DFT results

| Compound | Case | Method | Remark | Isotropic hyperfine coupling constant of ¹⁷⁷Hf [MHz] | ¹⁷⁷Hf anisotropic hyperfine parameter b (A∥ = a + 2b) [MHz] |
|---|---|---|---|---|---|
| m-hafnia | Si_Hf center, charge +1, spin 1/2, about C1 symmetry, nucleus: Hf with 7 O at 2.05 to 2.23 Å, 2.19 Å from the atom with the most spin | HSE | the isotropic part lacks core polarization | -8.68 | 0.27 |